Relaxed structures from a DFT study of atomic N adsorbed on GaAs(100)-(2×2), ending in As dimers with one H each

They can include metastable forms and reference structures, such as a clean host or a free molecule. Learned potentials proposed many of the starting structures, and made any amorphous part.

A slab (As40Ga32H8N, net moment 1 μB), relaxed in r2SCAN+rVV10 with the first 36 atoms held:
81
Lattice="11.2952 0 0 0 11.2952 0 0 0 31" pbc="T T F"
H 3.93 3.989 5
H 10.189 4.482 5
H 9.578 9.637 5
H 4.541 10.13 5
As 6.582 0.918 6.049
As 1.889 1.906 6.049
As 0.935 6.565 6.049
As 7.537 7.554 6.049
As 3.645 3.647 6.444
As 10.473 4.824 6.444
As 9.293 9.295 6.444
As 4.826 10.472 6.444
Ga 2.819 0.202 7.573
Ga 5.653 2.621 7.573
Ga 0.199 2.83 7.589
Ga 2.625 5.642 7.589
Ga 8.466 5.85 7.573
Ga 0.005 8.269 7.573
Ga 5.846 8.477 7.589
Ga 8.273 11.289 7.589
As 9.883 1.412 8.899
As 7.059 4.236 8.864
As 4.236 7.059 8.899
As 1.412 9.883 8.864
As 4.236 1.412 9.125
As 9.883 7.059 9.125
As 1.412 4.236 9.158
As 7.059 9.883 9.158
Ga 0 0 10.434
Ga 5.648 0 10.434
Ga 2.824 2.824 10.434
Ga 8.471 2.824 10.434
Ga 0 5.648 10.434
Ga 5.648 5.648 10.434
Ga 2.824 8.471 10.434
Ga 8.471 8.471 10.434
As 4.285 4.194 11.841
As 9.845 4.276 11.826
As 9.938 9.836 11.836
As 1.457 1.365 11.854
As 7.004 1.474 11.851
As 7.092 7.015 11.851
As 1.38 7.1 11.86
As 4.186 9.918 11.852
Ga 8.479 0.002 13.086
Ga 11.282 2.826 13.115
Ga 2.855 5.644 13.134
Ga 5.601 8.438 13.143
Ga 5.654 2.876 13.415
Ga 8.488 5.631 13.363
Ga 0.012 8.493 13.398
Ga 2.823 11.279 13.407
As 9.879 1.4 14.446
As 7.035 9.9 14.42
As 1.39 4.265 14.469
As 4.245 7.005 14.541
As 4.218 1.447 14.892
As 7.114 4.257 14.87
As 9.862 7.074 14.85
As 1.427 9.869 14.902
Ga 8.223 8.537 16.04
Ga 11.226 0.194 16.054
Ga 8.506 2.579 16.059
Ga 2.455 2.794 16.07
Ga 0.186 5.636 16.095
Ga 5.725 5.904 16.13
Ga 2.873 8.218 16.127
Ga 5.87 11.271 16.06
As 10.461 3.617 17.226
As 4.845 9.304 17.229
As 9.264 10.479 17.198
N 4.741 4.773 17.314
As 7.538 0.924 17.604
As 0.84 1.821 17.629
H 5.247 3.938 17.602
As 6.622 7.624 17.634
As 1.735 6.695 17.668
As 3.038 4.618 17.909
H 9.598 10.129 18.629
H 10.117 3.941 18.662
H 4.528 9.663 18.662
